| formula | space group | case | theory | result |
|---|---|---|---|---|
| TiMoFe2As4 | Pm | with the lattice vectors of CrMoFe2As4 | PBEsol+DMFT | largest persistent d-electron local moment in the paramagnet 1.526 μB; largest instantaneous d-shell moment m_inst 2.190 μB; ratio of the quasiparticle effective mass to the band mass 2.458 |
| PtPd4Cu3 | Pmmm | - | r²SCAN+SOC | density of states within about 0.2 eV of the Fermi energy 0.774 states/eV per atom |